{"compound": "one V atom on unsupported monolayer h-BN with a four-atom pore (one B and its three neighbours missing)", "system": "where it lands", "method": "r2SCAN+rVV10", "Bader charge of V [e]": 0.83, "Hirshfeld moment of V [μB]": 3.46, "net spin moment [μB]": 5, "shortest V-B distance [Å]": 2.40}
{"compound": "one V atom on free-standing graphene with a trivacancy", "system": "where it lands", "method": "r2SCAN+rVV10", "Bader charge of V [e]": 1.47, "Hirshfeld moment of V [μB]": 1.35, "net spin moment [μB]": 1, "shortest V-C distance [Å]": 1.94}